Computed values

inverse perovskite Ba3PbO, geometry optimized at the r²SCAN level | DFT-HSE06 (remark: without dispersion, so weakly bound layers or chains may lie too far apart; its Fermi surface is small, so slight doping could change this greatly; it has a gap, or nearly one, in some functional, so may be no metal) | Sharvin conductance per unit area through the (001) plane 0.00809 ×10¹⁵ S/m² | Sharvin conductance per unit area through the (110) plane 0.00765 ×10¹⁵ S/m² | Sharvin conductance per unit area through the (111) plane 0.00774 ×10¹⁵ S/m²
wurtzite GaN with Lu on 33.3% of the cation sites, stress-free, one quasi-random Ga32Lu16N48 cell, lowest unconstrained path found for polarization reversal in 48 formula units | HSE06 on r²SCAN+rVV10 geometries (remark: not checked against measurements) | polarisation switching barrier 62.9 meV per formula unit
H penetration into IrAl(110) (Al/Ir termination), the most weakly bound atom of an adsorbed layer of 9.8 H atoms/nm² (5 per cell), with the others left on the surface, from its most stable site up to 2.15 Å deep to that 2.15 to 4.3 Å deep, no tunneling | BEEF-vdW + harmonic transition-state theory on rescaled rev-vdW-DF2 geometries and vibrations (remark: not checked against measurements) | base-10 logarithm of the rate constant in s⁻¹ at 200 °C 5.4 | base-10 logarithm of the rate constant in s⁻¹ at 300 °C 6.8 | base-10 logarithm of the rate constant in s⁻¹ at 400 °C 7.8
fluorine interstitial at the coincident-site interface joining Al3Sc(111) to the Ta-terminated WC-type TaN(0001) face, energetically preferred interstitial site, solute coverage of one atom per 0.87 nm², surface unit cells matched 1:4, relative rotation 0°, -1.6% and -1.6% strain on TaN | DFT-r2SCAN (remark: not checked against measurements; an idealized interface, with no sites tried inside the TaN) | segregation energy, E_seg, with the solute at an interstitial site in bulk Al3Sc as reference (negative for attraction) -0.29 eV
thin melt-quenched Al2O3 liner on MnP-type PdSi(010), layer coverage 51 nm⁻², mean over 2 configurations, surface supercell area 137 Å² | LAK + Boltzmann transport (remark: the same calculation in r2SCAN missed its lab check on pure metals; a learned potential made the layer) | fraction of drift momentum lost in surface scattering, 1 - p (0 if specular) 0.860 | current-direction-averaged slope of film resistivity versus inverse thickness per surface, thick-film limit 19.48 μΩ cm nm | surface-scattering contribution to the resistivity–thickness product per surface, thick-film limit, current along [100] 14.57 μΩ cm nm | surface-scattering contribution to the resistivity–thickness product per surface, thick-film limit, current along [001] 24.39 μΩ cm nm
(La, H) co-doped anatase TiO2 (1 La_Ti + 1 H_i in 8 f.u.), stress-free P1 structure, lowest-energy arrangement identified, parent anatase axes, a ≤ b | DFT-PBEsol (remark: the same calculation in r2SCAN+rVV10 missed its lab check; the cell is polar, so this may be a frozen ferroelectric's response) | polar soft-mode frequency ωSM along a 83 1/cm | frequency of the b-polarised soft phonon 135 1/cm | frequency of the soft mode polarized along c 248 1/cm | a-axis soft-mode contribution normalized to the a-axis ionic dielectric constant 0.51 | relative weight of the soft mode in the phonon part of the permittivity (E ∥ b) 0.14 | fractional soft-mode contribution to ε_ion along c 0.21
the reaction Al(CH3CH(CH2)CH3)2I* → Al(CH3CH(CH2)CH3)I* + CH3CH(CH2)CH3* on Al-terminated θ-CuAl2(001) | r²SCAN+rVV10//rev-vdW-DF2 (remark: the same calculation in rev-vdW-DF2 missed its lab check; an earlier saddle may be higher; no saddle was found on the path) | forward barrier on the proposed reaction coordinate, measured from the adsorbed reactant 0.42 eV | peak energy of the proposed reaction pathway with respect to the gaseous reactant -1.30 eV
CH3C(N)NCHO* + O* → CH3C(N)NCO* + OH* step on the (111) surface of Cu | harmonic transition-state theory on r²SCAN+rVV10//rev-vdW-DF2 (remark: the same calculation in rev-vdW-DF2 missed its lab check on barriers) | log10 of the forward rate constant in s⁻¹ at 200 °C, per site at unit coverages -0.6 | log10 of the forward rate constant in s⁻¹ at 300 °C, per site at unit coverages 1.8 | log10 of the forward rate constant in s⁻¹ at 400 °C, per site at unit coverages 3.5 | log10 kb (s⁻¹ per site, unit coverages) at 300 °C 0.5
reaction RhCp(CO)2(g) + 2 Al(CH3)2Cl(g) → RhAl(s) + Al(CH3)Cl2(g) + CpH(g) + 3/2 C2H2(g) + 2 CO(g) + 5/2 H2(g) | rev-vdW-DF2 (remark: this method missed its lab check, putting depositions too far uphill) | reaction energy (electronic) 4.14 eV | reaction free energy at 200 °C with each gas at 1 bar 0.68 eV | reaction free energy at 300 °C with each gas at 1 bar 0.09 eV | reaction free energy at 400 °C with each gas at 1 bar -0.50 eV
a-Ga2O3, O atom (bonded to 3 Ga; 3.38 Å from the defect) at an O vacancy holding one H (charge -1; as H on metal; the missing O was bonded to 4 Ga; nearest metals Ga at 1.9 Å, Ga at 2.1 Å, Ga at 2.2 Å, Ga at 2.3 Å and Ga at 3.2 Å) | DFT-r2SCAN (remark: not checked against measurements; a learned potential made the glass; metals trap two of the electrons, and in HSE06 such forms are almost never as stable as charge +1; without the cell's charged background, about 0.2 eV higher per unit of positive charge; with the core hole its sign may differ) | O 1s XPS binding energy shift (initial-state approximation) referenced to the mean of all O sites in the defect-free film -0.18 eV | initial-state O 1s core-level binding energy shift relative to the same atom in the defect-free structure -0.09 eV
a 5-atom Rh cluster on α-cristobalite SiO2(101) with 4.9 Si-CH3 per nm², lowest heaped or upright form | r²SCAN+rVV10 | min. d(Rh–Rh), intracluster 2.37 Å | minimum distance to surface H atoms 1.87 Å | Q_Bader of the cluster 0.07 e | μ_spin(cluster), Hirshfeld 5.0 μ_B | cluster–substrate binding energy excluding the relaxation of the detached cluster (positive = bound) 1.80 eV
gas-phase reaction AlMe2Cl(SMe2) → AlMe2Cl + Me2S | r²SCAN-D4//PBE0-D3(BJ) (remark: this method missed its lab check) | reaction enthalpy for bond cleavage at 298 K 91.9 kJ mol⁻¹
AsH3 on θ = 0.5 ML O (threefold hollows, 2×1) on Mo(110), coverage 0.89 per nm², reacted: split into AsH (on Mo) and 2 × H (on Mo), 2 As-H bonds opened | RPBE (remark: not checked against measurements; other products may be lower) | reactive chemisorption energy, gas-phase reference (negative = exothermic) -1.09 eV
cubic RuAl (Pm-3m), free-standing (110) nanofilm (thickness 0.21 nm), thickness 1 ML, temperature 300 K, current direction [001] | RPBE on rescaled r²SCAN geometries (remark: not checked against measurements) | conductance per unit width in the ballistic limit 3.43 G₀/nm | area-specific ballistic conductance G_bal/A 1.24 ×10¹⁵ S/m² | ratio of ballistic conductance per cross-sectional area to that of the bulk 1.00 | CRTA conductivity divided by the bulk value at identical τ 0.801 | majority-spin fraction of the ballistic conductance 32 %
Mg at the Rh(111)/α-quartz SiO2(0001) coincidence interface with O-terminated SiO2, substituting for Rh 0.8 Å from the interface plane, towards the SiO2, one solute atom per 0.81 nm², matched at 13:4 surface cells, rotated by 13.9°, SiO2 strained by -1.5% and -1.5% | DFT-r2SCAN (remark: not checked against measurements; an idealized interface, with no sites tried inside the SiO2; a lower, rearranged form isn't counted; the solute relaxes over 1 Å off that site) | segregation energy from substitutional solution in bulk rhodium (negative when the solute is bound) -2.60 eV
low-density non-crystalline InGaZnO4 (mass density 5.53 g/cm³), O atom (bonded to 2 In and 2 Zn; 2.80 Å from the defect) at an O vacancy (charge 0; the missing O was bonded to 1 In, 1 Ga and 1 Zn; nearest metals Ga at 1.6 Å, In at 1.8 Å, Zn at 1.9 Å, Zn at 3.1 Å and Zn at 3.1 Å) | DFT-r2SCAN (remark: such values missed their lab check; a learned potential made the glass; includes a lasting rearrangement of the glass) | ¹⁷O NMR quadrupolar coupling parameter C_Q 2.03 MHz | quadrupolar asymmetry parameter ηQ 0.80